DFT results

LaCo2 (Fd-3m), spins ferromagnetic
functional: OFR2
remark: doubtful: it includes the strain energy of another functional's geometry
formation enthalpy: 0.0 eV per atom